selenate jarosite KFe3(SeO4)2(OH)6
functional: r2SCAN+U
mean on-site interatomic force constant (IFC) for K: 42 N/m
mean on-site interatomic force constant (IFC) for Fe: 265 N/m
mean on-site interatomic force constant (IFC) for H: 264 N/m
mean on-site interatomic force constant (IFC) for Se: 929 N/m
mean on-site interatomic force constant (IFC) for O: 316 N/m

monoclinic Sr8V6O19 [C2, monoclinic]
functional: r2SCAN+U
mean on-site interatomic force constant (IFC) for Sr: 110 N/m
mean on-site interatomic force constant (IFC) for V: 379 N/m
mean on-site interatomic force constant (IFC) for O: 174 N/m

triclinic PdNF [P-1, triclinic]
functional: r2SCAN+rVV10
mean on-site interatomic force constant (IFC) for Pd: 275 N/m
mean on-site interatomic force constant (IFC) for N: 794 N/m
mean on-site interatomic force constant (IFC) for F: 103 N/m

monoclinic Na4CuAuAs2 [C2/m, monoclinic]
functional: DFT (r2SCAN)
mean on-site interatomic force constant (IFC) for Na: 30 N/m
mean on-site interatomic force constant (IFC) for Cu: 92 N/m
mean on-site interatomic force constant (IFC) for Au: 99 N/m
mean on-site interatomic force constant (IFC) for As: 110 N/m

monoclinic Sr2Sn(OH)8 [P2_1/c, monoclinic]
functional: DFT (r2SCAN)
mean on-site interatomic force constant (IFC) for Sr: 114 N/m
mean on-site interatomic force constant (IFC) for Sn: 464 N/m
mean on-site interatomic force constant (IFC) for O: 353 N/m
mean on-site interatomic force constant (IFC) for H: 259 N/m

NaSrRhH6 [F-43m]
functional: DFT (r2SCAN)
mean on-site interatomic force constant (IFC) for Na: 29 N/m
mean on-site interatomic force constant (IFC) for Sr: 94 N/m
mean on-site interatomic force constant (IFC) for Rh: 488 N/m
mean on-site interatomic force constant (IFC) for H: 86 N/m

monoclinic tristrontium magnesium disilicate [C2/c, monoclinic]
functional: DFT (r2SCAN)
mean on-site interatomic force constant (IFC) for Sr: 117 N/m
mean on-site interatomic force constant (IFC) for Mg: 166 N/m
mean on-site interatomic force constant (IFC) for Si: 753 N/m
mean on-site interatomic force constant (IFC) for O: 266 N/m

vacancy-ordered double perovskite rubidium hexachlorozirconate
functional: r2SCAN+rVV10
mean on-site interatomic force constant (IFC) for Rb: 19 N/m
mean on-site interatomic force constant (IFC) for Zr: 249 N/m
mean on-site interatomic force constant (IFC) for Cl: 73 N/m

cubic HfGe [Fm-3m, cubic]
functional: DFT (r2SCAN)
mean on-site interatomic force constant (IFC) for Hf: 164 N/m
mean on-site interatomic force constant (IFC) for Ge: 180 N/m

trigonal CaPdAsO6 [P312, trigonal]
functional: DFT (r2SCAN)
mean on-site interatomic force constant (IFC) for Ca: 96 N/m
mean on-site interatomic force constant (IFC) for Pd: 628 N/m
mean on-site interatomic force constant (IFC) for As: 370 N/m
mean on-site interatomic force constant (IFC) for O: 227 N/m

wurtzite BeTe [P63mc]
functional: DFT (r2SCAN)
mean on-site interatomic force constant (IFC) for Be: 105 N/m
mean on-site interatomic force constant (IFC) for Te: 144 N/m

monoclinic SrYAuTe3 [P2_1/m, monoclinic]
functional: r2SCAN+rVV10
mean on-site interatomic force constant (IFC) for Sr: 59 N/m
mean on-site interatomic force constant (IFC) for Y: 102 N/m
mean on-site interatomic force constant (IFC) for Au: 34 N/m
mean on-site interatomic force constant (IFC) for Te: 86 N/m

L12 YPd3 [Pm-3m, cubic]
functional: DFT (r2SCAN)
mean on-site interatomic force constant (IFC) for Y: 121 N/m
mean on-site interatomic force constant (IFC) for Pd: 97 N/m

monoclinic Y2Zr2N3 [C2/m, monoclinic]
functional: DFT (r2SCAN)
mean on-site interatomic force constant (IFC) for Y: 188 N/m
mean on-site interatomic force constant (IFC) for Zr: 216 N/m
mean on-site interatomic force constant (IFC) for N: 157 N/m

elpasolite Cs2NaScF6 [Fm-3m]
functional: DFT (r2SCAN)
mean on-site interatomic force constant (IFC) for Cs: 50 N/m
mean on-site interatomic force constant (IFC) for Na: 41 N/m
mean on-site interatomic force constant (IFC) for Sc: 311 N/m
mean on-site interatomic force constant (IFC) for F: 81 N/m

orthorhombic YMnS3 [Pnma, orthorhombic]
functional: DFT (r2SCAN)
mean on-site interatomic force constant (IFC) for Y: 111 N/m
mean on-site interatomic force constant (IFC) for Mn: 134 N/m
mean on-site interatomic force constant (IFC) for S: 108 N/m